Computed values

YNi4CuSi3 (Cmcm) by r2SCAN meta-GGA => crystal density 6.48 g/cm^3, energy relative to the most stable decomposition products 348 meV atom⁻¹, E_coh 4.83 eV/atom, density of states at the Fermi level 0.38 per eV per atom
tetragonal Ge3 Ni2 Ta5 (P4/mbm) by r2SCAN meta-GGA => crystal density 13.37 g/cm^3, energy relative to the most stable decomposition products 163 meV atom⁻¹, E_coh 6.33 eV/atom, density of states at the Fermi level 0.48 per eV per atom
triclinic Br3 Cl1 O3 S2 (P1̄) by PBE+D3 => crystal density 2.82 g/cm^3
PbGa2O4 (Ama2) by r2SCAN+rVV10 => crystal density 6.61 g/cm^3, energy relative to the most stable decomposition products 28 meV atom⁻¹, E_coh 4.81 eV/atom
hexagonal Co1 Re3 (P6₃/mmc) by r2SCAN meta-GGA => crystal density 18.93 g/cm^3, E_coh 6.85 eV/atom, density of states at the Fermi level 0.672 per eV per atom
monoclinic Na2 O6 Te1 V1 (P2₁/c) by r2SCAN meta-GGA => crystal density 4.98 g/cm^3, energy relative to the most stable decomposition products 102 meV atom⁻¹, E_coh 4.47 eV/atom
monoclinic Cr2 O6 V1 (C2/m) by r2SCAN+U => crystal density 4.80 g/cm^3, density of states at the Fermi level 0.192 per eV per atom
orthorhombic As1 Li2 O6 V1 (Pna2₁) by r2SCAN+U => crystal density 3.65 g/cm^3, energy relative to the most stable decomposition products 13 meV atom⁻¹
tetragonal Co2 Cs2 S4 Zn1 (P4₂/nnm) by r2SCAN meta-GGA => crystal density 4.30 g/cm^3, energy relative to the most stable decomposition products 47 meV atom⁻¹, E_coh 3.59 eV/atom
SrLu2HfO6 (P21) by r2SCAN meta-GGA => crystal density 8.73 g/cm^3, energy relative to the most stable decomposition products 110 meV atom⁻¹, E_coh 7.03 eV/atom
trigonal Cd2 P7 Si7 Te2 (P3̄) by r2SCAN+rVV10 => crystal density 3.44 g/cm^3
orthorhombic Fe1 P1 Ta1 (Pnma) by DFT (PBEsol) => crystal density 12.02 g/cm^3, density of states at the Fermi level 0.25 per eV per atom
orthorhombic Na3 Se4 Ta1 (Pmn2₁) by r2SCAN+rVV10 => crystal density 3.98 g/cm^3, E_coh 3.93 eV/atom
Sr3Co2O7 (P-1) by r2SCAN+U => crystal density 3.91 g/cm^3
orthorhombic Be2 Pt1 (Fddd) by r2SCAN meta-GGA => crystal density 11.36 g/cm^3, energy relative to the most stable decomposition products -31 meV atom⁻¹, E_coh 5.08 eV/atom, density of states at the Fermi level 0.14 per eV per atom
AgSn2SbSe4 (Cmmm) by HSEsol => crystal density 6.62 g/cm^3, energy relative to the most stable decomposition products 54 meV atom⁻¹
cubic F1 Lu1 O1 (F4̄3m) by r2SCAN meta-GGA => crystal density 9.46 g/cm^3, energy relative to the most stable decomposition products 74 meV atom⁻¹, E_coh 6.76 eV/atom
ZrPtAl (P-62c) by r2SCAN meta-GGA => crystal density 9.78 g/cm^3, energy relative to the most stable decomposition products -72 meV atom⁻¹, E_coh 6.13 eV/atom, density of states at the Fermi level 0.63 per eV per atom
LiYZrO4 (Pmc21) by r2SCAN meta-GGA => crystal density 5.19 g/cm^3, E_coh 6.51 eV/atom
monoclinic Ru2 Sm5 (C2/c) by DFT (PBE) => crystal density 8.22 g/cm^3, energy relative to the most stable decomposition products -6 meV atom⁻¹, density of states at the Fermi level 0.86 per eV per atom
monoclinic Ag3 Mg2 (C2/m) by r2SCAN meta-GGA => crystal density 6.88 g/cm^3, energy relative to the most stable decomposition products 41 meV atom⁻¹, E_coh 2.54 eV/atom, density of states at the Fermi level 0.27 per eV per atom
orthorhombic Ca1 Rh2 Ru1 Si2 (Imma) by r2SCAN meta-GGA => crystal density 7.00 g/cm^3, E_coh 5.60 eV/atom, density of states at the Fermi level 0.36 per eV per atom
Cs3As5O9 (P31m) by r2SCAN meta-GGA => crystal density 3.95 g/cm^3, energy relative to the most stable decomposition products -24 meV atom⁻¹, E_coh 4.01 eV/atom
RbOH·2H2O (P4mm) by r2SCAN+rVV10 => crystal density 2.69 g/cm^3, E_coh 3.60 eV/atom